* NbMoNiAl in F-43m, #216: DFT (LDA) ΔHf -0.12 eV atom⁻¹